ordered CdSe$_{0.75}$Te$_{0.25}$ [R3m] / r2SCAN+rVV10 / computed energy band gap: 0.44 eV
Ti$_3$Cu$_2$In$_3$ [P$\bar{6}$2m], +1.6% biaxial strain in the (0001) plane / PBEsol / D(E) averaged from about 0.2 eV below to about 0.2 eV above E$_F$: 0.852 states/eV per atom / maximum site-projected spin moment: 0.000 μ_B / strain energy: 4.067 meV/atom / avg. in-plane stress (+ = tension): 2.590 GPa